First-principles data

We ran optB88-vdW//r²SCAN+rVV10 on the reaction 2 C2H5S* → C4H10S* + S* at a full inhibitor layer of ethanethiol (bound by EtSH → C2H5S* + ½ H2; 5.0 per nm²) on bare TiN(100) slab (in-plane cell area 1.78 nm²) (remark: r2SCAN+rVV10 missed its lab check on layers' densities and losses) and found that its energy barrier is 1.37 eV.
We ran ωB97M-V//r²SCAN+rVV10 on the reaction C6H15OSi* + H2O → C6H16OSi + OH* at a full inhibitor layer of butyl(dimethylamino)dimethylsilane (bound by SiMe2(nBu)(NMe2) + H* → SiC6H15* + C2H7N; 2.5 per nm²) on OH-terminated amorphous HfO2 (6.7 OH nm⁻²) (in-plane cell area 1.19 nm²) (remark: r2SCAN+rVV10 missed its lab check on layers' densities and losses; crowded by its periodic images; one patch of a glass that a learned potential made) and found that its activation energy from the adsorbed state is 0.80 eV and its TS energy relative to separated reactants is -0.25 eV.
When the reaction MoCl5 → MoCl4* + Cl* on bare β-Mo2N(001) (1.44 nm² cell) is calculated with RPBE//r²SCAN+rVV10 (remark: r2SCAN+rVV10 missed its lab check on barriers; its electronic state is in doubt; r2SCAN+rVV10's magnetism here may be an artefact; the slab has a lower form), the activation energy from the adsorbed state is 0.35 eV and the TS energy relative to separated reactants is -4.06 eV.
We ran optB88-vdW//r²SCAN+rVV10 on the reaction Hf(MeCp)2Me2 → C14H19Hf* + H* (by C-H scission; Hf(MeCp)2Me2 = dimethylbis(methylcyclopentadienyl)hafnium) at a full inhibitor layer of acetic acid (bound by AcOH → C2H3O2* + ½ H2; 7.4 per nm²), less one molecule per cell, on bare W(110) surface (in-plane cell area 1.48 nm²) (remark: not checked against measurements; its electronic state is in doubt) and found that its activation energy from the adsorbed state is 2.72 eV.
When the reaction SiC4H11* → C4H9* + SiH* + H* at a full inhibitor layer of butylsilane (bound by SiH3(nBu) → SiC4H11* + ½ H2; 6.1 per nm²) on bare Cu(111) surface (in-plane cell area 1.48 nm²) is calculated with r²SCAN+rVV10 (remark: this method missed its lab check on layers' densities and losses; a higher saddle may lie on the way; a surface atom is also pulled from its site), the energy barrier is 2.23 eV.
We ran r²SCAN+rVV10 on the reaction Hf(MeCp)2Me(OMe) → Hf(MeCp)2(OMe)* + Me* (opening one of the surface's Si-O bonds; Hf(MeCp)2Me(OMe) = methoxo(methyl)bis(methylcyclopentadienyl)hafnium) on dried non-crystalline SiO2 featuring exposed, strained Si sites and free OH groups at an areal density of 1.4 nm⁻² (in-plane cell area 1.45 nm²) (remark: this method missed its lab check on barriers; a higher saddle may lie on the way; one patch of a glass that a learned potential made; the slab has a lower form) and found that its activation energy from the adsorbed state is 0.85 eV and its TS energy relative to separated reactants is -1.32 eV.
When the reaction Ru(acac)2(CO)* + H2 → RuH(acac)(CO)* + Hacac on amorphous TiO2 with 4.1 OH per nm², carrying the product of Ru(acac)2(CO)2 → Ru(acac)2(CO)* + CO (1.46 nm² cell) is calculated with optB88-vdW//r²SCAN+rVV10 (remark: not checked against measurements; one patch of a glass that a learned potential made), the activation energy from the adsorbed state is 0.99 eV, the TS energy relative to separated reactants is 0.89 eV, the reaction energy to the adsorbed products, relative to the separated reactants is 0.84 eV, the energy of the separated products relative to the separated reactants is 1.43 eV and the energy required to desorb the gaseous product is 0.59 eV.
We ran rev-vdW-DF2//r²SCAN+rVV10 on the reaction C4H10O3P* + H2 → BuPO3H2 + H* at a full inhibitor layer of butylphosphonic acid (bound by BuPO3H2 + OH* → PC4H10O3* + H2O; 1.4 per nm²) on amorphous WO3 with an OH density of 4.1 nm⁻², as a model of native W oxide (in-plane cell area 1.46 nm²) (remark: r2SCAN+rVV10 missed its lab check on layers' densities and losses; a lower path may exist; one patch of a glass that a learned potential made) and found that its activation energy from the adsorbed state is 2.17 eV and its TS energy relative to separated reactants is 2.08 eV.
When the reaction Hf(OtBu)4 → C16H35HfO4* + H* (by C-H scission, on the surface's metal atoms; Hf(OtBu)4 = tetrakis(tert-butoxo)hafnium) on Ru(0001) surface covered by a quarter monolayer of oxygen on hcp sites in a (2×2) pattern (in-plane cell area 1.76 nm²) is calculated with RPBE//r²SCAN+rVV10 (remark: r2SCAN+rVV10 missed its lab check on barriers; includes a rearrangement of the surface), the activation energy from the adsorbed state is 0.58 eV.
When the reaction Ge-H* + MoCl5 → Ge-MoCl4* + HCl on Ge(100)-(2×1), with one H on each dimer atom (1.28 nm² cell) is calculated with rev-vdW-DF2//r²SCAN+rVV10 (remark: r2SCAN+rVV10 missed its lab check on barriers; an electron probably moves on adsorption), the activation energy from the adsorbed state is 0.53 eV.
We ran r²SCAN+rVV10 on the reaction Ru(dmbd)(CO)3 → Ru(dmbd)(CO)2* + CO (Ru(dmbd)(CO)3 = tricarbonyl(2,3-dimethylbutadiene)ruthenium) on Si(100)-(2×1), with one NH2 and one H on each dimer, and every NH2 on the same side of the row (1.18 nm² cell) (remark: this method missed its lab check on barriers) and found that its activation energy from the adsorbed state is 1.64 eV and its TS energy relative to separated reactants is 1.02 eV.
We ran r²SCAN+rVV10 on the reaction O-[C4H12NSi]* + MoO2(acac)2 → O-MoO(acac)2(O[C4H12NSi])* (MoO2(acac)2 = bis(acetylacetonato)dioxomolybdenum) at a full inhibitor layer of bis(dimethylamino)dimethylsilane (bound by SiMe2(NMe2)2 + H* → SiC4H12N* + C2H7N; 1.8 per nm²) on amorphous Al2O3 with 7.2 OH per nm² (1.11 nm² cell) (remark: not checked against measurements; crowded by its periodic images; one patch of a glass that a learned potential made; the slab has a lower form) and found that its activation energy from the adsorbed state is 2.49 eV.
We ran r²SCAN+rVV10 on the reaction O-H* + Ru(EtCp)(dmpd) → O-Ru(dmpd)* + EtCpH (Ru(EtCp)(dmpd) = (2,4-dimethylpentadienyl)(ethylcyclopentadienyl)ruthenium) on hydroxylated monoclinic ZrO2(-111), with 4.5 bridging OH per nm² (1.33 nm² cell) (remark: this method missed its lab check on barriers; crowded by its periodic images) and found that its activation energy from the adsorbed state is 1.73 eV and its TS energy relative to separated reactants is 0.68 eV.
We ran rev-vdW-DF2//r²SCAN+rVV10 on the reaction Hf(NEtMe)4 → C12H31HfN4* + H* (by C-H scission, on the surface's metal atoms; Hf(NEtMe)4 = tetrakis(ethylmethylamido)hafnium) on bare cubic TaN(100), distorted (1.54 nm² cell) (remark: r2SCAN+rVV10 missed its lab check on barriers; a structure isn't fully relaxed; its electronic state is in doubt; the ideal slab's distortion is peculiar to this cell) and found that its activation energy from the adsorbed state is 1.11 eV and its TS energy relative to separated reactants is -1.99 eV.
We ran r²SCAN+rVV10 on the reaction C2H5O* → C2H4O + H* at a full inhibitor layer of ethanol (bound by EtOH → C2H5O* + H*; 5.1 per nm²) on pristine C54-TiSi2(001) (in-plane cell area 1.57 nm²) (remark: this method missed its lab check on layers' densities and losses; a lower path may exist; the slab has a lower form) and found that its energy barrier is 1.70 eV and its largest on-path barrier, referenced to a local minimum along the path is 1.75 eV.
We ran r²SCAN+rVV10 on the reaction Ru(cymene)(chd·H)* + H2 → Ru(chd·H)(H2)* + cymene (with the co-reactant's H-H bond parted) on amorphous Si3N4 with 4.3 NH2 and 4.3 NH per nm², carrying the product of N-H* + Ru(cymene)(chd) → N-Ru(cymene)(chd·H)* (in-plane cell area 1.16 nm²) (remark: not checked against measurements; a lower path may exist; crowded by its periodic images; its edge-sharing tetrahedra may be unusually reactive; one patch of a glass that a learned potential made; the reference surface relaxed to a lower form; the saddle covers only part of the step; the slab has a lower form; the surface rearranged as it relaxed) and found that its activation energy from the adsorbed state is 0.80 eV and its TS energy relative to separated reactants is 0.69 eV.
We ran r²SCAN+rVV10 on the reaction MoCl5 → MoCl5* (between the inhibitors) at a full inhibitor layer of butylphosphonic acid (bound by BuPO3H2 → PC4H10O3* + ½ H2; 5.4 per nm²), less one molecule per cell, on bare Co(0001) surface (in-plane cell area 1.47 nm²) (remark: not checked against measurements; the adsorbed precursor is ionized, so this holds only at about one per cell; the inhibitors move aside, over an unknown barrier; the top may be a constrained point on the way into the layer) and found that its activation energy from the adsorbed state is 1.04 eV.
We ran rev-vdW-DF2//r²SCAN+rVV10 on the reaction Hf(NMe2)4 → C8H23HfN4* + H* (by C-H scission, on the surface's metal atoms; Hf(NMe2)4 = tetrakis(dimethylamido)hafnium) on bare tetragonal W2N(001), β-Mo2N-type (in-plane cell area 1.46 nm²) (remark: r2SCAN+rVV10 missed its lab check on barriers; its electronic state is in doubt; the slab has a lower form) and found that its activation energy from the adsorbed state is 0.49 eV and its TS energy relative to separated reactants is -3.60 eV.
We ran optB88-vdW//r²SCAN+rVV10 on the reaction Ru(acac)2(CO)2 → Ru(acac)(CO)2* + acac* (Ru(acac)2(CO)2 = bis(acetylacetonato)dicarbonylruthenium) on bare Pt(111) surface (in-plane cell area 1.67 nm²) (remark: r2SCAN+rVV10 missed its lab check on barriers; a higher saddle may lie on the way; its electronic state is in doubt; the adsorbed molecule has a nearly broken bond; the saddle may be that of another motion) and found that its activation energy from the adsorbed state is 1.02 eV.
We ran HSE06-D3(BJ)//r²SCAN+rVV10 on the reaction Si-H* + Hf(OtBu)4 → Si-Hf(OtBu)3* + tBuOH (Hf(OtBu)4 = tetrakis(tert-butoxo)hafnium) on 4H-SiC(0001) with 1 ML of H (one atop each surface Si) (in-plane cell area 1.56 nm²) (remark: r2SCAN+rVV10 missed its lab check on barriers; from a constrained structure, not a true saddle; on the hexagonally stacked one of this polytype's two terraces) and found that its activation energy from the adsorbed state is 2.16 eV and its TS energy relative to separated reactants is 1.25 eV.
When the reaction Ru(EtCp)2 → Ru(EtCp)* + EtCp* (Ru(EtCp)2 = bis(ethylcyclopentadienyl)ruthenium) on bare Ta(110) surface (in-plane cell area 1.23 nm²) is calculated with rev-vdW-DF2//r²SCAN+rVV10 (remark: r2SCAN+rVV10 missed its lab check on barriers; a higher saddle may lie on the way; the adsorbed molecule has a nearly broken bond), the activation energy from the adsorbed state is 0.73 eV.
We ran optB88-vdW//r²SCAN+rVV10 on the reaction MoCl5 → MoCl4* + Cl* at a full inhibitor layer of benzenethiol (bound by PhSH → C6H5S* + ½ H2; 2.0 per nm²), less one molecule per cell, on bare Mo(110) (1.54 nm² cell) (remark: not checked against measurements; its electronic state is in doubt) and found that its activation energy from the adsorbed state is 0.05 eV.
We ran ωB97M-V//r²SCAN+rVV10 on the reaction N-H* + Si(nPr)(OMe)3 → N-Si(nPr)(OMe)2* + MeOH (Si(nPr)(OMe)3 = trimethoxy(propyl)silane) on AlN(0001) surface terminated by NH2 on three quarters of the top Al and by NH3 on the remaining quarter (in-plane cell area 1.00 nm²) (remark: r2SCAN+rVV10 missed its lab check on barriers; a higher saddle may lie on the way; an unconfirmed saddle; the polar slab has an unscreened field) and found that its activation energy from the adsorbed state is 2.13 eV and its TS energy relative to separated reactants is 1.22 eV.
We ran r²SCAN+rVV10 on the reaction Cl* + Si3H8 → SiH3* + SiH2(SiH3)Cl on Si0.5Ge0.5(100)-(2×1), with one Cl on each dimer atom (1.22 nm² cell) (remark: this method missed its lab check on barriers; a lower path may exist; one random arrangement of the alloy) and found that its activation energy from the adsorbed state is 1.82 eV and its TS energy relative to separated reactants is 1.50 eV.